The reaction H* + H* → H2(g) (recombinative desorption) at the two atoms of the upper terrace's last dimer (Ge-H and Ge-H) on otherwise uncovered (2×1) Si(001) with SB steps in the rebonded configuration (surface supercell of 4.73 nm²) was studied in transition-state theory on HSE06-D3(BJ)//r²SCAN+rVV10 (remark: r2SCAN+rVV10 missed its lab check on barriers; the steps were kept buckled, though a level form with spins is lower in some methods), where its log10 of the rate constant in s⁻¹ at 400 °C equals -0.1, its log10 of the rate constant in s⁻¹ at 600 °C equals 3.1, its log10 of the rate constant in s⁻¹ at 800 °C equals 5.2 and its log10 of the rate constant in s⁻¹ at 1000 °C equals 6.6.
Within transition-state theory on RPBE//r²SCAN+rVV10, the reaction PH2* + H* → PH* + H2(g) (elimination from an adsorbed fragment; the group's H leaves with the other site's H, and its P atom bonds to that site) at neighbouring atoms of two dimers in one row (Si-PH2 and Si-H) on otherwise H-covered Si(001) with a (2×1) reconstruction (surface supercell of 2.36 nm²) (remark: not checked against measurements) is found to have a log10 of the rate constant in s⁻¹ at 400 °C of -1.6, a log10 of the rate constant in s⁻¹ at 600 °C of 2.3, a log10 of the rate constant in s⁻¹ at 800 °C of 4.8 and a log10 of the rate constant in s⁻¹ at 1000 °C of 6.5.
The reaction O-Hf(NEtMe)3* + MeOH → O-Hf(NEtMe)2(OMe)* + HNEtMe (co-reactant's ligand exchange; following O-H* + Hf(NEtMe)4 → O-Hf(NEtMe)3* + HNEtMe; the grafted Hf is bonded to one O and one OH of the surface) on α-cristobalite SiO2(101) with 4.9 single silanols per nm² (1.63 nm² cell) was studied in transition-state theory on rev-vdW-DF2//r²SCAN+rVV10 (remark: r2SCAN+rVV10 missed its lab check on barriers; a barrierless path may exist; the products lie above the transition state), where its log10[k(100 °C)/s⁻¹], starting from the adsorbed state equals 11.2, its log10[k(200 °C)/s⁻¹], starting from the adsorbed state equals 11.5, its log10[k(300 °C)/s⁻¹], starting from the adsorbed state equals 11.8 and its log10[k(400 °C)/s⁻¹], starting from the adsorbed state equals 12.0.